crystal	theory	remark	migration barrier of the pair of substitutional Cl and a vacancy on Mo sites (along [-111]) [eV]	migration barrier of the pair of substitutional Cl and a vacancy on Mo sites (along [1-45]) [eV]	migration barrier of the Cl interstitial or interstitialcy (along [-111]) [eV]	migration barrier of the Cl interstitial or interstitialcy (along [1-45]) [eV]
Cl diffusion along the Σ7 (321)[-111] symmetric tilt grain boundary in bcc Mo	PBEsol	the same calculation in r2SCAN missed its lab check	2.20	2.46	0.63	3.12